Relaxed structures from a DFT study of a Ga vacancy near the interface of Al2O3 on As-terminated In0.5Ga0.5As(001)

They can include metastable forms and reference structures, such as a clean host or a free molecule. Learned potentials proposed many of the starting structures, and made any amorphous part.

A periodic cell (Al58As56Ga23H4In24O81, charge +1), relaxed in r2SCAN:
246
Lattice="11.849 0 0 0 11.7451 0 -0.5169 -0.4714 31.2563" pbc="T T T"
As 4.145 4.638 0.134
As 8.178 7.956 0.144
As 10.663 4.697 0.233
As 0.919 0.723 0.278
H 5.16 5.759 0.324
As 0.628 6.49 0.301
As 7.791 2.169 0.352
As 3.464 9.382 0.645
As 9.681 9.875 0.653
Ga 9.429 6.32 1.465
In 11.782 2.729 1.633
In 5.758 8.724 1.598
Ga 2.697 11.505 1.643
Ga 2.576 5.666 1.737
Ga 8.415 0.09 1.75
In 11.771 8.61 1.807
In 5.858 3.378 2.173
As 4.205 1.337 2.972
As 4.135 7.105 3.087
As 10.058 1.332 3.228
As 7.265 10.14 3.207
As 1.469 4.078 3.257
As 1.428 10.09 3.297
As 10.203 7.264 3.494
In 5.638 5.404 4.392
Ga 2.858 2.59 4.642
In 5.62 11.605 4.612
As 8.566 2.745 4.665
In 11.716 5.517 4.721
Ga 2.805 8.534 4.654
Ga 8.605 8.636 4.73
In 11.58 11.474 4.718
As 7.236 6.946 5.944
As 1.445 1.161 6.108
As 4.177 4.073 6.126
As 1.45 7.054 6.141
As 4.151 10.03 6.121
As 7.371 1.165 6.167
As 10.069 4.051 6.181
As 10.029 10.001 6.202
Ga 8.627 5.615 7.546
In 5.741 8.482 7.533
In -0.111 2.598 7.638
Ga 2.816 5.584 7.577
In 11.683 8.513 7.625
Ga 2.781 11.454 7.616
In 5.767 2.673 7.651
Ga 8.728 11.457 7.674
As 4.137 7.061 9.041
As 10.022 7.052 9.036
As 7.31 9.984 9.045
As 4.155 1.177 9.082
As 10.073 1.204 9.088
As 1.43 4.16 9.057
As 7.327 4.185 9.093
As 1.41 10.014 9.088
Ga 2.794 2.692 10.525
Ga 8.722 2.709 10.522
In 11.619 5.585 10.532
Ga 2.774 8.512 10.53
Ga 8.687 8.564 10.543
In 5.696 5.634 10.58
In 5.76 11.464 10.58
In 11.671 11.492 10.573
As 1.392 1.286 11.988
As 7.356 1.288 11.992
As 4.122 4.133 12.05
As 10.072 4.1 12.043
As 1.357 7.066 11.981
As 7.298 7.12 12.009
As 4.173 9.943 11.988
As 10.063 10.043 12.022
Ga 2.797 11.499 13.306
Ga 8.657 5.613 13.403
Ga 8.759 -0.118 13.466
Ga 2.667 5.573 13.476
In -0.188 8.561 13.499
In -0.165 2.694 13.609
In 5.796 2.737 13.551
In 5.75 8.549 13.605
As 4.129 1.169 14.796
As 1.409 10.178 14.807
As 3.996 7.023 14.925
As 9.961 7.059 14.858
As 7.404 10.199 14.883
As 7.306 4.336 15.047
As 10.113 1.254 15.14
As 1.378 4.168 15.141
Ga 2.84 8.787 16.249
Ga 8.774 8.705 16.303
Ga 2.77 2.446 16.425
In 5.623 11.476 16.376
Ga 8.688 2.86 16.466
In 11.515 5.721 16.483
In 5.519 5.656 16.589
In -0.097 11.445 16.628
As 0.744 7.913 17.493
As 6.57 7.929 17.506
H 8.41 0.276 17.764
As 2.105 0.522 17.811
As 7.305 1.315 17.78
As 4.528 3.467 17.781
As 4.632 9.538 17.842
As 10.623 9.395 17.918
As 9.958 4.497 18.253
H 1.071 7.625 18.945
Al 2.987 4.005 19.447
O 9.625 -0.217 19.744
O 1.387 4.715 19.761
O 6.865 5.94 19.841
Al -0.179 3.784 19.877
Al 6.907 7.89 19.909
O -0.001 1.997 19.973
Al 8.621 5.75 19.976
Al 1.567 1.083 20.098
Al 7.467 1.778 20.204
O 6.931 9.671 20.169
O 4.549 0.406 20.3
O 8.763 7.531 20.399
Al 10.403 1.086 20.506
O 9.133 2.368 20.529
O 3.806 5.223 20.55
Al 8.34 10.707 20.516
Al 4.506 2.028 20.721
O 2.734 2.54 20.652
O 6.114 2.849 20.697
Al 5.646 10.884 20.665
Al 5.459 5.805 20.887
O 7.148 0.208 20.988
Al 2.112 5.902 21.049
O 5.441 7.574 21.096
O 1.149 -0.077 21.319
O 2.617 7.572 21.445
O 11.143 3.904 21.607
O 8.737 5.004 21.607
O 0.37 6.439 21.624
Al 9.844 8.295 21.657
O -0.312 8.94 21.877
O 9.123 9.919 21.892
Al 9.328 3.366 22.021
Al 4.132 8.373 22.027
O 4.726 10.096 22.032
O 10.501 0.785 22.287
O 6.23 5.185 22.411
Al 1.06 7.886 22.447
Al 0.643 10.447 22.403
O 4.421 2.706 22.477
Al 6.176 3.382 22.454
O 1.987 4.815 22.501
Al 0.183 5.032 22.649
O 7.788 2.604 22.654
Al 2.719 3.245 22.714
Al 7.918 5.954 22.919
O 9.281 7.217 22.982
O 1.909 9.434 23.084
Al 9.726 10.914 23.231
Al 11.413 1.9 23.338
O 1.243 2.485 23.3
Al 4.783 11.036 23.596
O 10.086 3.04 23.683
O 4.098 7.783 23.739
O 5.891 0.796 23.777
O 11.4 10.794 23.851
O 8.474 0.102 24.033
Al 7.465 1.555 24.045
O 3.528 0.583 24.126
O 7.091 7.132 24.221
O 1.216 7.311 24.152
O 6.112 3.206 24.312
O 11.432 5.208 24.336
Al 4.641 2.002 24.445
O 8.305 4.914 24.389
O 6.122 10.055 24.381
O 9.037 9.512 24.54
O 3.239 3.367 24.604
Al 8.801 7.79 24.602
Al 2.576 8.608 24.588
Al 5.406 7.261 24.794
Al 9.942 4.338 24.898
O 3.753 10.036 24.875
O -0.019 1.481 25.026
Al 7.697 10.529 24.965
Al 6.676 4.674 25.112
Al 1.537 2.477 25.189
O 5.129 5.551 25.274
Al -0.134 -0.205 25.42
Al 0.828 6.046 25.391
Al 3.009 -0.218 25.683
Al 3.617 4.682 25.8
O 7.884 1.727 25.853
O 9.595 7.046 25.926
O 2.519 5.994 25.969
Al 5.305 9.936 26.006
O 1.352 10.831 25.976
O 1.023 3.831 26.194
O 2.456 1.397 26.28
O 4.953 2.03 26.278
O 5.338 8.175 26.326
O 2.216 8.509 26.344
O 10.326 0.128 26.516
O 9.86 3.519 26.457
Al 9.515 1.744 26.636
O 7.081 10.399 26.607
Al 6.555 2.39 26.829
O 6.825 4.152 26.763
O 4.39 11.189 26.908
O 0.294 6.713 27.028
Al 10.569 7.67 27.203
O 11.161 9.341 27.256
O 3.517 3.915 27.445
Al 1.148 9.638 27.369
Al 3.514 2.1 27.531
Al 2.228 7.067 27.487
Al 1.159 3.736 27.952
Al 10.624 10.906 28.016
Al 5.25 7.715 28.057
Al 9.719 3.805 28.323
Al 6.784 4.927 28.346
O 3.89 6.618 28.266
O 8.404 8.601 28.308
Al 7.687 10.159 28.259
O 9.38 2.034 28.411
O 6.634 6.673 28.405
O 0.465 11.188 28.424
O 6.888 2.142 28.516
O 1.834 2.193 28.617
O -0.454 4.238 28.587
Al 4.756 -0.426 28.672
O 8.49 5.019 28.746
O 1.761 5.374 28.658
O 1.798 8.515 28.683
O 10.31 6.897 28.79
O 4.732 9.247 28.804
O 9.052 11.235 28.758
O 4.445 1.426 28.912
Al 3.652 4.968 28.967
Al -0.019 5.926 29.042
Al 8.448 6.985 29.017
O 6.553 11.291 29.057
O 5.436 4.214 29.213
O 2.984 11.116 29.236
Al 8.011 0.941 29.273
Al 1.55 0.53 29.378
Al 3.087 9.349 29.602
Al 5.604 2.468 29.776
H 9.595 9.655 30.49

A periodic cell (Al58As56Ga23H4In24O81, net moment 1 μB), relaxed in r2SCAN:
246
Lattice="11.849 0 0 0 11.7451 0 -0.5169 -0.4714 31.2563" pbc="T T T"
As 4.075 4.597 0.105
As 0.975 0.571 0.252
As 10.658 4.87 0.33
As 8.161 7.589 0.284
H 5.245 5.509 0.434
As 0.746 6.414 0.428
As 3.575 9.343 0.637
As 8.9 1.651 0.661
As 9.733 9.449 0.652
In 11.737 2.687 1.231
In 6.336 2.524 1.348
In 5.91 8.677 1.519
Ga 2.803 11.451 1.649
In 0.013 8.482 1.83
Ga 2.608 5.519 1.863
Ga 9.083 5.859 1.939
Ga 9.218 11.423 2.125
As 4.307 1.339 2.865
As 7.432 4.279 3.122
As 4.183 7.079 3.073
As 1.3 3.918 3.202
As 7.389 10.091 3.229
As 1.451 10.084 3.265
As 10.216 7.269 3.521
In 11.228 11.493 4.148
In 5.721 11.621 4.524
Ga 2.831 2.586 4.55
As 8.864 2.763 4.585
In 5.667 5.604 4.632
Ga 2.837 8.556 4.612
In 11.731 5.545 4.72
Ga 8.637 8.645 4.811
As 1.251 1.104 5.82
As 7.331 1.386 6.05
As 4.088 4.113 6.083
As 1.457 7.113 6.113
As 7.226 7.122 6.127
As 4.158 10.118 6.051
As 10.055 10.157 6.125
As 9.987 4.23 6.215
Ga 2.663 11.525 7.446
In 11.721 2.632 7.47
In 11.665 8.625 7.538
In 5.703 2.765 7.615
Ga 2.778 5.64 7.558
Ga 8.585 5.743 7.638
In 5.696 8.661 7.597
Ga 8.713 11.621 7.555
As 4.063 1.233 8.981
As 10.074 1.3 9.026
As 1.367 4.197 8.985
As 4.114 7.127 9.023
As 10.027 7.188 9.036
As 1.401 10.081 9.03
As 7.318 10.162 9.016
As 7.283 4.237 9.096
Ga 2.748 2.749 10.46
Ga 8.709 2.77 10.488
In 11.599 5.652 10.482
Ga 2.751 8.576 10.492
Ga 8.675 8.692 10.511
In 5.702 11.578 10.52
In 11.65 11.558 10.504
In 5.667 5.706 10.57
As 1.367 1.345 11.95
As 1.338 7.122 11.949
As 4.155 10.017 11.943
As 7.326 1.36 11.962
As 4.084 4.186 12.012
As 10.052 4.174 12.007
As 7.289 7.205 11.968
As 10.057 10.132 12.006
Ga 2.776 -0.186 13.27
Ga 8.729 -0.05 13.439
Ga 2.646 5.63 13.446
Ga 8.639 5.683 13.369
In 5.771 2.805 13.52
In -0.207 8.614 13.468
In -0.185 2.759 13.568
In 5.731 8.62 13.56
As 4.117 1.218 14.769
As 9.948 7.108 14.841
As 1.402 10.223 14.777
As 3.986 7.084 14.889
As 7.389 10.25 14.862
As 7.293 4.395 15.021
As 10.096 1.315 15.111
As 1.362 4.219 15.116
Ga 2.834 8.836 16.228
Ga 8.758 8.753 16.282
In 5.606 -0.227 16.357
Ga 2.765 2.499 16.401
Ga 8.672 2.909 16.445
In 11.501 5.763 16.469
In 5.502 5.711 16.553
In -0.11 11.492 16.588
As 0.733 7.96 17.47
As 6.567 7.96 17.506
H 8.408 0.312 17.739
As 4.535 3.52 17.74
As 2.091 0.563 17.78
As 7.3 1.35 17.767
As 4.633 9.575 17.834
As 10.612 9.445 17.89
As 9.967 4.52 18.259
H 1.056 7.672 18.923
Al 3.007 3.983 19.443
O 9.621 -0.212 19.752
O 1.406 4.699 19.763
O 6.883 5.93 19.843
Al -0.169 3.784 19.872
Al 6.918 7.878 19.912
O -0.005 1.997 19.971
Al 8.636 5.745 20.005
Al 1.567 1.085 20.08
Al 7.462 1.769 20.197
O 6.942 9.658 20.182
O 4.547 0.381 20.328
O 8.773 7.527 20.42
Al 10.402 1.089 20.514
O 9.122 2.367 20.542
Al 8.347 10.7 20.526
O 2.753 2.515 20.612
O 3.824 5.199 20.558
O 6.105 2.821 20.723
Al 5.657 10.868 20.681
Al 4.498 1.996 20.775
Al 5.477 5.784 20.892
O 7.152 0.2 20.987
Al 2.136 5.882 21.048
O 5.457 7.556 21.095
O 1.137 -0.077 21.302
O 2.644 7.56 21.426
O 11.144 3.9 21.602
O 8.74 5 21.642
O 0.392 6.432 21.599
Al 9.843 8.289 21.686
O -0.305 8.933 21.859
O 9.126 9.92 21.91
Al 9.326 3.354 22.04
Al 4.156 8.355 22.034
O 4.759 10.075 22.058
O 10.498 0.788 22.295
O 6.231 5.164 22.421
Al 1.085 7.893 22.4
Al 0.642 10.445 22.392
O 4.411 2.703 22.5
Al 6.178 3.362 22.48
O 1.992 4.81 22.515
Al 0.181 5.034 22.632
O 7.796 2.595 22.698
Al 2.735 3.26 22.795
Al 7.912 5.938 22.963
O 9.293 7.208 23.014
O 1.931 9.441 23.054
Al 11.421 1.89 23.347
O 1.255 2.475 23.323
Al 9.713 10.915 23.255
Al 4.807 11.022 23.623
O 10.104 3.039 23.693
O 4.115 7.751 23.74
O 5.894 0.79 23.793
O 11.397 10.773 23.841
O 8.489 0.12 24.091
Al 7.449 1.561 24.108
O 1.245 7.322 24.094
O 3.546 0.567 24.157
O 7.091 7.138 24.208
O 6.118 3.172 24.338
O 11.431 5.216 24.318
O 8.299 4.895 24.441
O 6.152 10.077 24.427
Al 4.656 1.977 24.512
O 3.254 3.345 24.645
Al 8.79 7.794 24.629
Al 2.589 8.603 24.573
O 9.04 9.517 24.558
Al 5.414 7.213 24.803
Al 9.96 4.322 24.917
O 3.772 10.011 24.877
O -0.017 1.439 25.021
Al 7.721 10.539 25.04
Al 1.522 2.435 25.217
Al 6.698 4.588 25.201
O 5.167 5.505 25.331
Al 0.84 6.086 25.319
Al -0.139 -0.241 25.419
Al 3.019 -0.253 25.697
Al 3.623 4.665 25.838
O 2.51 5.962 25.931
O 7.828 1.654 25.961
O 9.529 7.047 25.981
Al 5.322 9.898 26.032
O 1.356 10.796 25.953
O 0.98 3.769 26.207
O 2.459 1.36 26.295
O 5.344 8.137 26.321
O 2.23 8.49 26.327
O 4.965 2.034 26.352
O 10.319 0.088 26.513
O 9.849 3.47 26.461
Al 9.492 1.688 26.669
O 7.096 10.33 26.672
O 6.845 4.053 26.846
O 0.301 6.744 26.884
O 4.416 11.173 26.909
Al 6.549 2.301 27.036
Al 10.609 7.595 27.214
O 11.149 9.293 27.26
Al 1.141 9.605 27.352
O 3.44 3.909 27.477
Al 2.162 7.038 27.469
Al 3.473 2.092 27.56
Al 1.135 3.73 27.953
Al 10.619 10.852 28.013
Al 5.239 7.677 28.052
O 3.846 6.611 28.238
Al 9.705 3.766 28.317
Al 7.67 10.115 28.346
O 9.363 2.001 28.428
Al 6.771 4.902 28.387
O 6.618 6.636 28.407
O 0.464 11.164 28.381
O 8.353 8.553 28.479
O 1.809 2.171 28.625
O 11.374 4.175 28.646
O 1.682 5.4 28.653
O 1.782 8.498 28.669
Al 4.758 11.296 28.683
O 6.888 2.131 28.781
O 8.487 4.979 28.767
O 10.351 6.834 28.815
O 4.736 9.224 28.777
O 9.063 11.176 28.76
O 4.425 1.41 28.911
Al 3.599 4.998 28.994
Al 8.45 6.913 29.093
O 6.546 11.278 29.126
O 5.368 4.238 29.187
O 2.983 11.083 29.209
Al -0.065 5.813 29.281
Al 1.543 0.489 29.355
Al 8.09 0.87 29.428
Al 3.087 9.312 29.584
Al 5.439 2.541 29.851
H 9.505 9.351 30.482

A periodic cell (Al58As56Ga23H4In24O81, charge -1), relaxed in r2SCAN:
246
Lattice="11.849 0 0 0 11.7451 0 -0.5169 -0.4714 31.2563" pbc="T T T"
As 4.158 4.495 0.054
As 8.182 7.838 0.193
As 0.958 0.671 0.287
As 10.786 4.853 0.273
As 7.619 1.978 0.42
H 5.311 5.435 0.391
As 0.789 6.511 0.448
As 3.496 9.407 0.652
As 9.654 9.773 0.666
In -0.011 2.753 1.502
In 5.809 8.66 1.492
Ga 9.025 5.915 1.594
Ga 2.777 11.547 1.722
Ga 2.704 5.543 1.775
Ga 8.4 11.71 1.811
In 11.722 8.547 1.874
In 7.31 4.036 2.34
As 4.284 1.434 2.861
As 10.144 1.25 3.145
As 4.213 7.042 3.074
As 7.231 10.038 3.238
As 1.474 4.012 3.261
As 1.458 10.039 3.264
As 10.107 7.147 3.386
In 5.644 5.232 4.329
In 5.528 11.588 4.48
Ga 2.882 2.483 4.572
As 8.683 2.647 4.588
In 11.705 5.523 4.633
Ga 2.828 8.477 4.596
Ga 8.615 8.532 4.719
In 11.627 11.407 4.688
As 7.195 6.887 5.936
As 1.44 1.126 6.103
As 7.336 1.134 6.067
As 4.122 4.03 6.101
As 10.081 4.047 6.137
As 1.446 7.023 6.101
As 4.157 9.995 6.089
As 10.02 9.971 6.161
Ga 2.798 5.549 7.535
Ga 8.605 5.599 7.505
In 5.748 8.454 7.49
In -0.119 2.58 7.593
In 5.764 2.662 7.573
In 11.683 8.494 7.569
Ga 2.78 11.411 7.575
Ga 8.712 11.454 7.596
As 4.162 1.156 9.04
As 10.061 1.183 9.048
As 1.417 4.135 9.04
As 4.128 7.038 9.008
As 10.025 7.03 9.003
As 7.309 9.976 9.006
As 7.325 4.147 9.06
As 1.408 9.979 9.066
Ga 2.796 2.665 10.482
Ga 8.717 2.682 10.485
In 5.692 5.609 10.529
In 11.612 5.564 10.498
Ga 2.774 8.481 10.497
Ga 8.688 8.551 10.491
In 5.759 11.449 10.534
In 11.666 11.471 10.523
As 1.389 1.264 11.958
As 7.352 1.267 11.97
As 4.12 4.114 12.023
As 10.065 4.08 12.017
As 1.355 7.039 11.962
As 7.296 7.1 11.969
As 4.17 9.93 11.956
As 10.061 10.028 11.993
Ga 2.797 11.483 13.277
Ga 8.757 -0.136 13.436
Ga 8.654 5.596 13.369
In 5.795 2.722 13.52
Ga 2.667 5.552 13.45
In -0.19 8.543 13.463
In -0.164 2.68 13.575
In 5.752 8.537 13.559
As 4.13 1.155 14.777
As 9.957 7.043 14.834
As 1.406 10.159 14.779
As 3.998 7.017 14.894
As 7.404 10.183 14.861
As 7.306 4.324 15.025
As 10.111 1.243 15.119
As 1.376 4.149 15.124
Ga 2.845 8.779 16.22
Ga 8.772 8.689 16.279
Ga 2.779 2.433 16.412
Ga 8.683 2.846 16.446
In 5.628 11.463 16.356
In 11.513 5.71 16.46
In 5.521 5.657 16.555
In -0.098 11.431 16.596
As 0.741 7.906 17.471
As 6.574 7.921 17.504
H 8.411 0.272 17.77
As 2.095 0.504 17.79
As 7.304 1.31 17.784
As 4.538 3.484 17.75
As 4.631 9.527 17.824
As 10.618 9.386 17.893
As 9.964 4.508 18.26
H 1.063 7.609 18.922
Al 3.008 4.002 19.433
O 9.653 -0.201 19.752
O 1.409 4.723 19.754
O 6.888 5.949 19.846
Al -0.163 3.803 19.873
Al 6.926 7.9 19.909
O 0.007 2.017 19.963
Al 8.642 5.762 19.995
Al 1.573 1.095 20.072
Al 7.476 1.785 20.212
O 6.955 9.684 20.166
O 4.584 0.404 20.316
O 8.78 7.546 20.414
Al 10.42 1.107 20.519
O 9.137 2.382 20.545
O 3.828 5.229 20.538
Al 8.37 10.717 20.517
O 2.757 2.519 20.558
Al 4.501 2.024 20.748
O 6.116 2.84 20.717
Al 5.685 10.896 20.697
Al 5.478 5.814 20.888
O 7.182 0.215 21.006
Al 2.14 5.911 21.035
O 5.464 7.585 21.094
O 1.142 -0.053 21.307
O 2.652 7.588 21.42
O 11.155 3.926 21.6
O 8.751 5.023 21.631
O 0.398 6.461 21.595
Al 9.855 8.309 21.68
O -0.297 8.961 21.863
O 9.137 9.937 21.905
Al 9.337 3.38 22.041
Al 4.16 8.388 22.033
O 4.767 10.106 22.055
O 10.514 0.811 22.299
O 6.238 5.191 22.412
Al 1.096 7.922 22.4
Al 0.646 10.475 22.405
O 4.402 2.743 22.473
Al 6.177 3.388 22.471
O 2.002 4.844 22.502
Al 0.19 5.063 22.632
O 7.8 2.624 22.684
Al 2.744 3.308 22.833
Al 7.923 5.966 22.948
O 9.293 7.236 23.007
O 1.94 9.471 23.052
O 1.257 2.516 23.328
Al 9.719 10.927 23.258
Al 11.428 1.918 23.355
Al 4.802 11.058 23.623
O 10.111 3.068 23.694
O 4.119 7.791 23.737
O 5.895 0.83 23.782
O 11.399 10.796 23.856
O 8.488 0.138 24.071
Al 7.462 1.587 24.091
O 1.254 7.353 24.089
O 3.545 0.605 24.152
O 7.093 7.155 24.213
O 6.114 3.218 24.322
O 11.438 5.249 24.312
O 8.311 4.924 24.415
O 6.149 10.108 24.416
Al 4.656 2.014 24.508
O 9.039 9.538 24.546
O 3.262 3.388 24.642
Al 8.796 7.813 24.63
Al 2.592 8.636 24.583
Al 5.411 7.256 24.808
Al 9.966 4.358 24.924
O 3.772 10.052 24.872
O -0.007 1.461 25.022
Al 7.72 10.564 25.022
Al 1.522 2.464 25.229
Al 6.695 4.657 25.162
O 5.151 5.549 25.309
Al 0.84 6.127 25.325
Al -0.147 -0.214 25.442
Al 3.02 -0.214 25.703
O 7.844 1.721 25.917
Al 3.622 4.704 25.851
O 2.511 6.002 25.933
O 9.549 7.072 25.974
Al 5.326 9.942 26.034
O 1.358 10.835 25.964
O 0.996 3.813 26.198
O 2.467 1.399 26.298
O 4.95 2.083 26.328
O 5.348 8.181 26.322
O 2.241 8.53 26.336
O 10.309 0.142 26.53
O 9.855 3.518 26.47
Al 9.486 1.75 26.684
O 7.104 10.382 26.652
O 6.853 4.14 26.805
O 0.301 6.809 26.867
O 4.416 11.21 26.905
Al 6.541 2.389 26.952
Al 10.607 7.651 27.223
O 11.15 9.357 27.26
Al 1.145 9.647 27.367
O 3.441 3.945 27.487
Al 2.156 7.065 27.489
Al 3.474 2.125 27.583
Al 1.165 3.786 27.949
Al 10.614 10.911 28.041
Al 5.232 7.717 28.059
O 3.861 6.631 28.24
Al 7.695 10.166 28.323
O 9.354 2.061 28.445
Al 9.722 3.821 28.359
Al 6.788 4.952 28.374
O 6.635 6.697 28.392
O 8.436 8.617 28.377
O 0.459 11.215 28.401
O 1.815 2.212 28.623
O 6.857 2.168 28.645
O -0.45 4.226 28.606
O 1.685 5.461 28.65
Al 4.75 -0.417 28.687
O 1.779 8.534 28.675
O 8.498 5.042 28.767
O 10.372 6.881 28.823
O 4.72 9.257 28.784
O 9.052 11.263 28.794
O 4.426 1.427 28.918
Al 3.638 5.018 29.025
Al 8.468 6.995 29.069
O 6.542 11.296 29.088
O 5.42 4.244 29.181
O 2.969 11.117 29.204
Al -0.062 5.839 29.318
Al 1.54 0.538 29.39
Al 8.012 0.972 29.369
Al 3.074 9.353 29.605
Al 5.481 2.514 29.884
H 9.592 9.57 30.514

A periodic cell (Al58As56Ga23H4In24O81, charge -2, net moment 1 μB), relaxed in r2SCAN:
246
Lattice="11.849 0 0 0 11.7451 0 -0.5169 -0.4714 31.2563" pbc="T T T"
As 4.131 4.469 0.039
As 8.166 7.747 0.192
As 0.979 0.656 0.267
As 10.784 4.818 0.261
As 7.609 1.963 0.4
H 5.298 5.377 0.401
As 0.778 6.49 0.451
As 3.507 9.397 0.64
As 9.63 9.697 0.634
In -0.021 2.714 1.5
In 5.803 8.607 1.498
Ga 9.032 5.848 1.626
Ga 2.787 11.536 1.715
Ga 8.398 11.663 1.734
Ga 2.69 5.516 1.781
In 11.71 8.532 1.876
In 7.4 3.935 2.461
As 4.276 1.431 2.867
As 10.142 1.152 3.051
As 4.206 7.01 3.083
As 7.229 10.025 3.21
As 1.442 3.999 3.269
As 1.465 10.022 3.253
As 10.109 7.131 3.393
In 5.667 5.212 4.328
As 8.758 2.561 4.547
In 5.529 11.575 4.471
Ga 2.868 2.483 4.577
Ga 2.837 8.473 4.594
In 11.7 5.523 4.68
Ga 8.608 8.529 4.71
In 11.628 11.394 4.663
As 7.314 1.123 6.042
As 7.19 6.902 5.951
As 1.405 1.143 6.103
As 4.111 4.042 6.102
As 1.455 7.04 6.104
As 4.144 10.006 6.086
As 10.069 4.12 6.199
As 10.013 9.977 6.153
Ga 2.796 5.561 7.543
Ga 8.64 5.657 7.529
In 5.746 8.48 7.49
In 11.712 2.634 7.593
In 5.777 2.676 7.552
In 11.679 8.506 7.568
Ga 2.769 11.435 7.567
Ga 8.694 11.47 7.578
As 4.164 1.18 9.033
As 10.055 1.196 9.039
As 4.131 7.055 9.015
As 10.027 7.076 9.046
As 7.311 9.994 9.015
As 1.422 4.147 9.057
As 7.329 4.171 9.053
As 1.406 9.995 9.067
Ga 2.806 2.683 10.486
Ga 8.711 2.696 10.477
In 5.697 5.62 10.528
In 11.613 5.58 10.501
Ga 2.773 8.497 10.498
Ga 8.701 8.593 10.515
In 5.755 11.469 10.526
In 11.66 11.49 10.517
As 1.391 1.279 11.959
As 7.35 1.282 11.976
As 4.122 4.135 12.035
As 10.059 4.095 12.021
As 1.355 7.054 11.973
As 7.295 7.121 11.975
As 4.17 9.948 11.962
As 10.065 10.061 12.02
Ga 2.794 11.498 13.281
Ga 8.768 -0.106 13.444
Ga 8.647 5.614 13.371
In 5.797 2.74 13.521
Ga 2.671 5.571 13.459
In -0.186 8.562 13.469
In -0.165 2.692 13.572
In 5.749 8.549 13.562
As 4.132 1.169 14.784
As 9.958 7.057 14.839
As 1.414 10.171 14.795
As 3.997 7.031 14.915
As 7.408 10.198 14.861
As 7.306 4.336 15.033
As 10.114 1.262 15.13
As 1.377 4.16 15.131
Ga 2.85 8.794 16.241
Ga 8.776 8.707 16.28
Ga 2.776 2.443 16.416
Ga 8.704 2.873 16.449
In 5.635 11.474 16.356
In 11.514 5.723 16.464
In 5.529 5.665 16.562
In -0.093 11.447 16.599
As 0.743 7.917 17.485
As 6.578 7.933 17.51
H 8.418 0.288 17.761
As 2.099 0.521 17.807
As 7.313 1.327 17.775
As 4.536 3.482 17.77
As 4.643 9.546 17.844
As 10.623 9.4 17.898
As 9.965 4.529 18.274
H 1.05 7.612 18.939
Al 3.001 4.008 19.441
O 9.646 -0.194 19.756
O 1.406 4.728 19.757
O 6.89 5.951 19.85
Al -0.17 3.812 19.877
Al 6.925 7.902 19.911
O 0.003 2.024 19.972
Al 8.646 5.768 20.002
Al 1.569 1.104 20.087
Al 7.479 1.789 20.198
O 6.954 9.685 20.173
O 4.571 0.417 20.314
O 8.776 7.551 20.421
Al 10.416 1.111 20.522
O 9.137 2.387 20.546
O 3.825 5.233 20.544
Al 8.363 10.723 20.521
O 2.745 2.538 20.608
Al 4.509 2.042 20.729
O 6.128 2.851 20.71
Al 5.67 10.899 20.675
Al 5.479 5.814 20.89
O 7.17 0.221 20.992
Al 2.135 5.915 21.038
O 5.461 7.585 21.093
O 1.137 -0.05 21.313
O 2.646 7.593 21.415
O 11.15 3.93 21.604
O 8.749 5.025 21.637
O 0.394 6.464 21.595
Al 9.85 8.314 21.683
O -0.302 8.964 21.865
O 9.134 9.942 21.906
Al 9.335 3.382 22.044
Al 4.156 8.39 22.027
O 4.759 10.109 22.043
O 10.509 0.81 22.3
O 6.238 5.192 22.413
Al 1.092 7.924 22.399
Al 0.642 10.477 22.41
O 4.415 2.743 22.467
Al 6.183 3.388 22.467
O 1.996 4.839 22.498
Al 0.187 5.066 22.633
O 7.802 2.621 22.685
Al 2.737 3.287 22.781
Al 7.922 5.968 22.952
O 9.295 7.238 23.009
O 1.935 9.47 23.051
O 1.253 2.507 23.31
Al 9.717 10.927 23.262
Al 11.424 1.915 23.356
Al 4.802 11.056 23.613
O 10.108 3.065 23.696
O 4.117 7.787 23.727
O 5.892 0.826 23.777
O 11.397 10.799 23.859
O 8.482 0.137 24.067
O 3.541 0.601 24.136
Al 7.456 1.586 24.091
O 1.254 7.347 24.083
O 7.092 7.158 24.206
O 6.116 3.212 24.317
O 11.43 5.248 24.31
O 8.309 4.924 24.418
O 6.147 10.104 24.406
Al 4.649 2.015 24.492
O 9.039 9.539 24.541
O 3.255 3.382 24.619
Al 8.795 7.814 24.631
Al 2.59 8.632 24.58
Al 5.408 7.249 24.798
Al 9.964 4.352 24.929
O 3.77 10.047 24.861
O -0.002 1.463 25.02
Al 7.716 10.561 25.017
Al 1.531 2.468 25.209
Al 6.692 4.648 25.161
O 5.149 5.541 25.294
Al 0.842 6.116 25.32
Al -0.144 -0.209 25.445
Al 3.02 -0.216 25.692
Al 3.616 4.695 25.834
O 7.837 1.712 25.916
O 2.515 6.002 25.921
O 9.544 7.072 25.973
Al 5.324 9.933 26.025
O 1.359 10.83 25.954
O 0.999 3.819 26.177
O 2.466 1.398 26.282
O 4.943 2.082 26.313
O 5.341 8.172 26.309
O 2.24 8.527 26.331
O 10.305 0.14 26.525
O 9.85 3.509 26.472
O 7.104 10.362 26.644
Al 9.477 1.745 26.688
O 6.844 4.129 26.8
Al 6.531 2.379 26.948
O 0.3 6.808 26.852
O 4.419 11.209 26.888
Al 10.607 7.641 27.224
O 11.145 9.349 27.26
Al 1.144 9.645 27.365
O 3.434 3.942 27.472
Al 2.151 7.06 27.485
Al 3.47 2.121 27.572
Al 1.166 3.785 27.933
Al 5.228 7.705 28.047
Al 10.61 10.905 28.039
O 3.855 6.623 28.233
Al 7.689 10.149 28.32
O 9.35 2.047 28.447
Al 9.721 3.806 28.377
Al 6.78 4.938 28.371
O 6.628 6.681 28.369
O 8.423 8.598 28.381
O 0.458 11.215 28.383
O 1.812 2.208 28.603
O 6.85 2.157 28.636
O -0.448 4.213 28.593
O 1.677 5.459 28.636
Al 4.746 -0.423 28.672
O 1.774 8.528 28.668
O 8.491 5.026 28.758
O 10.369 6.863 28.817
O 4.716 9.248 28.763
O 9.044 11.249 28.785
O 4.422 1.419 28.904
Al 3.633 5.01 29.022
Al 8.459 6.973 29.07
O 6.534 11.281 29.07
O 5.409 4.234 29.175
O 2.965 11.105 29.177
Al -0.067 5.821 29.327
Al 1.543 0.533 29.379
Al 7.998 0.957 29.372
Al 3.074 9.345 29.597
Al 5.473 2.504 29.889
H 9.596 9.461 30.482
